Calculated properties

Within DFT (r2SCAN), BaYAuSi3 (space group Fmmm) is found to have a L* of 74, a CIE a* of 0.00, a CIE b* of 3 and a chroma (C*ab) of 3.

SrLa3Pd8 (space group P3m1) was studied in DFT (r2SCAN), where its L* equals 78, its CIE a* equals 0.00, its CIE b* equals 1 and its chroma (C*ab) equals 1.

BaFe3Ge2 (space group P6_3/mmc) was studied in DFT (r2SCAN), where its L* equals 74, its CIE a* equals 3, its CIE b* equals 7 and its chroma (C*ab) equals 7.

Within DFT (r2SCAN), Y3PdAu2In3 (space group P-62m) is found to have a L* of 77, a CIE a* of -1, a CIE b* of 5 and a chroma (C*ab) of 6.

Zr4NiGa3 (space group Pmm2) was studied in DFT (r2SCAN), where its L* equals 73, its CIE a* equals 1, its CIE b* equals 3 and its chroma (C*ab) equals 3.

Within DFT (r2SCAN), Ta7Mo (space group Cmmm) is found to have a L* of 73, a CIE a* of 3, a CIE b* of -1 and a chroma (C*ab) of 3.

HfTiN (space group Cmmm) was studied in DFT (r2SCAN), where its L* equals 74, its CIE a* equals 0.00, its CIE b* equals 0.00 and its chroma (C*ab) equals 1.

HfNb2Pd (space group P4mm) was studied in DFT (r2SCAN), where its L* equals 83, its CIE a* equals 0.00, its CIE b* equals 6 and its chroma (C*ab) equals 6.